Crystal  Symmetry  Theory  Remark  Enthalpy of mixing ΔH_mix from the R-3m end members NaYS2 and NaYSe2 [meV/atom]
monoclinic Na3Y3Se5S  Cm  rVV10  doubtful: it includes the strain energy of another functional's geometry  3.286